Calculated properties

## MgSc2Pt2 in Immm
PBEsol results
longitudinal sound speed in the polycrystalline material: 4.390 km/s
transverse acoustic velocity v_T in polycrystalline form: 2.128 km/s
Debye temperature from elastic constants: 269.3 K

## Yb4AgPt3Sb4 in P-43m
PBEsol results
transverse acoustic velocity v_T in polycrystalline form: 1.821 km/s
Debye temperature from elastic constants: 211.9 K

## Ti3TeO5 in P31m
PBEsol+DMFT results
largest long-lived d-shell local moment in the paramagnetic state: 0.000 μ_B
instantaneous d-shell moment (maximum over sites): 1.225 μ_B

## W3Ag in Pm-3m
HSE06 results
calculated band-gap energy: 0.00 eV

## SnN3Cl in P2_1/m
PBE0 results
calculated lowest direct bandgap: 3.814 eV

## Sn4Ge7Pb in P3m1
r2SCAN results
density of states within about 0.4 eV of the Fermi energy: 0.136 states/eV per atom
Hill-averaged shear modulus G_H: 32.98 GPa
Young's modulus E in the Hill approximation: 81.90 GPa
elastic stiffness c11: 98.14 GPa
elastic stiffness c12: 32.85 GPa
elastic stiffness c13: 23.09 GPa

## InGa3P3Sb in P3m1, +0.8% biaxial strain in the (11-20) plane
optPBE-vdW results
energy difference ΔE with respect to the unstrained lattice: 1.058 meV/atom
⟨σ_∥⟩ (tension positive): 0.943 GPa

## In2Al3GaP6 in P1
PBEsol results
direction-averaged hole mass m_h (harmonic mean): 0.268 m₀
Hill-averaged shear modulus G_H: 41.72 GPa
Young's modulus E in the Hill approximation: 106.5 GPa
maximum phonon frequency at Γ (simulation cell): 439.8 1/cm
mixing enthalpy with respect to Cc InAl2P3 and Cc InGa2P3: 0.816 meV/atom
isotropic Poisson ratio (VRH): 0.277

## Zr2VFe3 in R-3m, at 4 GPa
PBEsol results
remark: without LO-TO splitting
ω_max(Γ): 342 1/cm

## CaAlF6 in Fm-3m, ε_[111] = +0.75%, uniaxial
r2SCAN results
remark: without LO-TO splitting
ω_max(Γ): 599 1/cm

## Ba2ScTaO6 in P4/mmm
SOGGA results
elastic stiffness c33: 337.6 GPa
elastic stiffness c44: 95.94 GPa
isotropic Poisson ratio (VRH): 0.240
longitudinal sound speed in the polycrystalline material: 6.408 km/s
transverse acoustic velocity v_T in polycrystalline form: 3.749 km/s
Debye temperature from elastic constants: 516.8 K

## NaSbTi2O6 in C2/m
r2SCAN+D3(BJ)-ATM results
formation energy per atom: -2.54 eV/atom

## Rh2O3(II)-type Ga2O3, under biaxial strain of -1% in the (100) plane
r2SCAN results
static relative permittivity: 16.1
measured: unstrained Ga2O3 (C2/m): static permittivity 10 (approximate)

## TaWMo2N4 in P-3m1, external pressure of 6 GPa
r2SCAN results
dilatation ΔV/V: -1.544 %

## Pb3Ge2Sn in Imm2
PBEsol results
density of states within about 0.2 eV of the Fermi energy: 0.219 states/eV per atom

## Ca2Rh3Co2B4 in Fmmm
rev-vdW-DF2 results
density of states within about 0.4 eV of the Fermi energy: 0.365 states/eV per atom

## Y3AsBi2 in P-3m1
r2SCAN results
formation energy per atom: -1.35 eV/atom

## Ca2TeO in P4/mmm
LDA results
calculated band-gap energy: 1.49 eV

## SnC2N2Se2 in P-1
r2SCAN+rVV10 results
electron band mass: 1.17 m₀

## CsRb2KH4 in P4/mmm, biaxially strained by -4.5% in the (001) plane, cell otherwise fixed
N12 results
remark: without LO-TO splitting
ω_max(Γ): 790 1/cm

## BaCaGa in P4/nmm
r2SCAN results
ρλ product along [001]: 68.63 10⁻¹⁶ Ω m²

## CaTe in P63/mmc, +1% uniaxial strain along [1-100]
PBEsol results
energy difference ΔE with respect to the unstrained lattice: 0.479 meV/atom
uniaxial stress (tension positive): 0.514 GPa

## CaLaPdAg in Amm2
PBEsol results
remark: without LO-TO splitting
ω_max(Γ): 182 1/cm

## Ba2Ag2IBr5 in Cm
r2SCAN results
mean I NN distance: 2.875 Å
mean Br NN distance: 2.711 Å